Task: estimate the DFT (r2SCAN) result for chalcopyrite AgAlSe₂.
Answer: incompressibility 59 GPa

Task: estimate the DFT (r2SCAN) result for CaYPt (Pnma).
Answer: incompressibility 60 GPa

Task: estimate the DFT (r2SCAN) result for tetragonal La₂Ni₄SbAs₃ (P4̄m2, tetragonal).
Answer: incompressibility 118 GPa

Q: What does DFT (r2SCAN) give for GdTaO4 (Cmc21)?
A: The incompressibility is 119 GPa.